{"compound": "Zn3SSeTe", "space_group": "Imm2", "system": "(100) surface, 8.1 Å film", "method": "r2SCAN", "ionization energy [eV]": 5.54}
{"compound": "InAl₉Sb₁₀", "space_group": "P1", "method": "DD-RSH-CAM", "theoretical widest gap near the Fermi level [eV]": 1.635, "theoretical gap between filled and empty levels [eV]": 1.635}
{"compound": "copper monoiodide (CuI)", "system": "sheet", "method": "optPBE-vdW", "electron affinity [eV]": 2.94}
{"compound": "NiBi₂F₈", "system": "Sn_Bi defect in a sheet, 1 out of 6", "method": "r2SCAN", "remark": "not the ground state", "net spin moment of the cell [μB]": 7, "largest spin moment on one atom [μB]": 1.753}
{"compound": "GeSi₁₃", "space_group": "R3m", "method": "r2SCAN", "theoretical widest gap near the Fermi level [eV]": 0.732, "theoretical gap between filled and empty levels [eV]": 0.732}
{"compound": "Rb₂CaZn₂Se₃S", "space_group": "Cm", "method": "SevenNet-0 (machine-learned potential)", "bulk modulus [GPa]": 23}
{"compound": "Mg₅MnS₆", "space_group": "C2/m", "system": "Se_S defect (site 1 of 2), doped with 4.17% selenium", "method": "LDA", "net spin moment of the cell [μB]": 20, "largest spin moment on one atom [μB]": 4.699}
{"compound": "Mg₄La₂PtPd", "space_group": "Amm2", "method": "r2SCAN+D3(BJ)+SOC", "theoretical band gap [eV]": 0.00}
{"compound": "Cs₂ThH₂S₄", "space_group": "P1̄", "method": "MACE-MPA-0 (machine-learned potential)", "remark": "without LO-TO splitting", "highest zone-center phonon [cm⁻¹]": 2515}
{"compound": "Mg₂CoBr₆", "space_group": "P3̄1m", "system": "sheet, 2L", "method": "r2SCAN+rVV10", "mean distance to the nearest neighbour [Å]": 2.613, "height between the outermost atoms [Å]": 9.205, "mean spacing of the layers [Å]": 6.252}
{"compound": "Ni₃Co", "space_group": "P6₃/mmc", "method": "r2SCAN", "density [g/cm³]": 9.212, "mean distance to the nearest neighbour [Å]": 2.459, "lattice constant a [Å]": 4.922, "lattice constant c [Å]": 4.038, "mean distance from Co to its 12 nearest neighbours [Å]": 2.465}
{"compound": "A15 Mo3Sn", "space_group": "Pm-3n", "system": "Zr substituting for Mo, 1 in 24", "method": "rev-vdW-DF2", "remark": "doubtful: it includes the strain energy of another functional's geometry", "substitution energy [eV]": -1.07}
{"compound": "(100)-oriented Ag₂Al₂SSe₃ surface", "space_group": "C2", "system": "t_film = 16.3 Å", "method": "SCAN", "ionization energy [eV]": 6.49}
{"compound": "Ni3AlAg2Cu9", "space_group": "Cm", "method": "r2SCAN", "magnetic moment [μB per atom]": 0.06}
{"compound": "dichlorobis(hydrazine)manganese(II) (MnN₄H₈Cl₂)", "space_group": "C2/m", "method": "LDA+U", "largest spin moment on one atom [μB]": 4.590}
{"compound": "TaMo₇", "space_group": "P4/mmm", "system": "v_Ta× defect, 32-atom supercell, Ta-rich conditions", "method": "PET-MAD-S 1.6 (machine-learned potential)", "formation energy [eV]": 3.49}